Simulation summary

At the GGA-PBEsol level, vacancies created by randomly removing N atoms in Mo2N (dimolybdenum nitride) [I4_1/amd] (concentration 36% on the nitrogen sublattice, 12.0 per 100 sites overall) (remark: the perfect host distorts too; even the perfect host changes shape in PBEsol, so it may not keep this structure; a cell changed shape, which a film might not allow) shows a root-mean-square displacement of atoms from their ideal lattice positions of 0.11 Å and a largest principal strain against the perfect crystal at equal volume (in any cell, uncertain by up to 2 points) of 3.5 %.
At the GGA-PBEsol level, anti-site disordering in Rh2Si [Pnma] (degree of long-range order η = 0.74, 1 for perfect order, 0 for a random alloy) (remark: the perfect host distorts too) shows a root-mean-square displacement of atoms from their ideal lattice positions of 0.33 Å and a largest principal strain against the perfect crystal at equal volume (in any cell, uncertain by up to 2 points) of 2.5 %.